[rev-vdW-DF2 on r2SCAN+rVV10 geometries] one HCl molecule on free-standing monolayer h-BN with a triangular 16-atom hole (ten B and six N) whose 12 rim atoms are replaced by O, relaxed defect has inequivalent sides, one taken as the top (remark: r2SCAN+rVV10 missed its lab check on the few such cases measured): adsorption energy (in its physisorption well on the upper side, negative if bound) = -0.300 eV
[rev-vdW-DF2 on r2SCAN+rVV10 geometries] one Ne atom on free-standing graphene with a 16-atom hole (four rings, fused as in pyrene) whose 10 rim atoms are replaced by O (remark: r2SCAN+rVV10 missed its lab check on the few such cases measured): adsorption energy (in its physisorption well, negative if bound) = -0.033 eV
[rev-vdW-DF2 on r2SCAN+rVV10 geometries] one HCl molecule on free-standing monolayer 1H-MoS₂ with a vacancy of one Mo and all its six S neighbours (remark: r2SCAN+rVV10 missed its lab check on the few such cases measured; the molecule can also react with the sheet): adsorption energy (in its physisorption well, negative if bound) = -0.217 eV
[rev-vdW-DF2//r2SCAN+rVV10] clean AlAs(001)-c(4×4)β surface, reaction As4(g) → As4* (adsorption of a growth species), cell area 1.28 nm² (remark: not checked against measurements): adsorption energy (negative if bound) = -0.53 eV
[rev-vdW-DF2] atomic O on the Si-terminated C49-TiSi2(021) surface, axes a < c < b, 1.2 O atoms/nm², most stable site (remark: this method missed its lab check on pure metals; the real surface would probably be partly covered by its own adatoms): adsorption energy (O taken from gaseous H2O minus H2, negative if exothermic) = -1.36 eV
[rev-vdW-DF2] H adsorbed on Mo(111), H at 1.9 at./nm², strongest binding site (remark: this method missed its lab check on pure metals): adsorption energy (H taken from gaseous ½ H2, negative if exothermic) = -0.58 eV
[rev-vdW-DF2//r2SCAN+rVV10] H-terminated AlN(0001), reaction AlCH3(g) → AlCH3* (adsorption of a growth species), three out of four top-layer atoms carry H, 1.00 nm² simulation cell (remark: not checked against measurements): adsorption energy (negative if bound) = -2.98 eV
[r2SCAN+rVV10 on rescaled rev-vdW-DF2 geometries] atomic S on the Sc-terminated ScSi(010) surface, axes c < a < b, 1.7 S atoms/nm², most stable site (remark: the same calculation in rev-vdW-DF2 missed its lab check on pure metals): adsorption energy (S taken from gaseous H2S minus H2, negative if exothermic) = -2.29 eV